At the r2SCAN+rVV10 level, a shorted capacitor of polar (Pca21) Hf0.5Zr0.5O2 (111) between Rh(111) electrodes (6 cation planes thick, ordered alloy, fcc Rh strained to fit the film, abrupt single-domain model, polarization counted from cubic fluorite, with 1/2 H added for each outermost cation at its top interface, polarized away from the top interface, at the interface that the polarization points toward) (remark: not checked against measurements) shows a 2D density of O(film)···Rh(electrode) close contacts of 6.6 per nm², a minimum O(film)–Rh(electrode) interatomic distance d_min of 2.01 angstrom, an average contact length d_avg from oxygen in the film to rhodium in the electrode of 2.06 angstrom, a 2D density of Zr(film)···Rh(electrode) close contacts of 17.7 per nm², a minimum Zr(film)–Rh(electrode) interatomic distance d_min of 2.87 angstrom and an average contact length d_avg from zirconium in the film to rhodium in the electrode of 3.36 angstrom.